Simulation summary

compound, space group, theory, result
AgCu3O4, "P42/m, tetragonal", r2SCAN, effective hole mass parallel to the ab plane 6.1 m0; hole effective mass along c 1.7 m0
K2VP2S7, C2/m, r2SCAN+rVV10, hole eff. mass (b direction) 4.6 m0; hole effective mass along c 8.0 m0
ErCu(TeO3)2Cl, "P21/c, monoclinic", r2SCAN, m* of holes at 25° from the a-axis 22 m0; hole mass mh at 2 degrees from [101] 34 m0; hole eff. mass (b direction) 35 m0
PbAlAtO6, "P312, trigonal", r2SCAN, effective hole mass parallel to the ab plane 0.98 m0; hole effective mass along c 0.49 m0
Ce2ZrSe5, "Pnma, orthorhombic", r2SCAN, hole eff. mass (b direction) 8.0 m0; hole effective mass along c 32 m0; hole eff. mass (a direction) 36 m0
C14H26CdN2O14S2, P-1, r2SCAN+rVV10, hole eff. mass (a direction) 1.0 m0; hole mass 5° off the (010) normal 33 m0
TlLuBeF6, P21/m, r2SCAN, hole eff. mass (a direction) 1.9 m0; hole eff. mass (b direction) 2.3 m0; hole effective mass mh* normal to the (001) plane 34 m0
Na3PaS4, "Cmmm, orthorhombic", r2SCAN, hole eff. mass (b direction) 3.2 m0; hole effective mass along c 3.4 m0; hole eff. mass (a direction) 4.0 m0
Tl3ReClF6, P4/mbm, r2SCAN, hole effective mass along c 14 m0
KMnCrCl6, P-31c, r2SCAN+U+rVV10, effective hole mass parallel to the ab plane 10 m0; hole effective mass along c 44 m0
NaFe3V3O12, "P1, triclinic", r2SCAN+U, hole eff. mass (a direction) 12 m0
C12H8N4S4Zn, "C2/c, monoclinic", r2SCAN+rVV10, m* of holes at 6° from the a-axis 8.5 m0; hole eff. mass (b direction) 26 m0
Li2MgW2O8, "P-1, triclinic", r2SCAN, hole mass mh at 9 degrees from [111] 1.5 m0; hole mass mh at 17 degrees from [11−1] 9.5 m0; hole mass mh at 3 degrees from [1−10] 12 m0
Cs2TaSI5, "I4mm, tetragonal", r2SCAN+rVV10, effective hole mass parallel to the ab plane 1.8 m0; hole effective mass along c 0.72 m0
CaLa2Cu2O7, "I4/mmm, tetragonal", r2SCAN, effective hole mass parallel to the ab plane 0.30 m0
Na4HgBr4, "I4/m, tetragonal", r2SCAN+rVV10, effective hole mass parallel to the ab plane 4.6 m0; hole effective mass along c 6.1 m0
Tl2MoSCl5, "I4mm, tetragonal", r2SCAN+U+rVV10, effective hole mass parallel to the ab plane 2.5 m0; hole effective mass along c 1.0 m0
Sr2NiV11O22, "Pm, monoclinic", r2SCAN+U, m* of holes at 4° from the a-axis 2.6 m0; hole effective mass at 4° from the normal to the ab plane 8.0 m0; hole eff. mass (b direction) 21 m0
TlCu2IBr2, "P21/m, monoclinic", r2SCAN+rVV10, effective hole mass along a direction tilted 12° from the c axis 1.9 m0; hole eff. mass (b direction) 2.6 m0; valence-band hole effective mass at an angle of 12° to the reciprocal axis a* 5.9 m0
Cs2Pr2PaSe6, "C2/m, monoclinic", r2SCAN+rVV10, hole eff. mass (a direction) 38 m0
AcMn2SnO6, "P1, triclinic", r2SCAN+U, hole mass 15° off the (010) normal 5.4 m0; effective hole mass along a direction tilted 10° from the c axis 6.7 m0; m* of holes at 17° from the a-axis 9.9 m0
(NH4)4Rh(NO3)Cl6, "R32, rhombohedral", r2SCAN+rVV10, effective hole mass parallel to the ab plane 5.6 m0
Sr2GaO3Cl, "P4/nmm, tetragonal", r2SCAN, effective hole mass parallel to the ab plane 1.1 m0
MnAuCl4, "C2/c, monoclinic", r2SCAN+U+rVV10, m* of holes at 17° from the a-axis 2.4 m0; hole effective mass at 17° from the normal to the ab plane 8.9 m0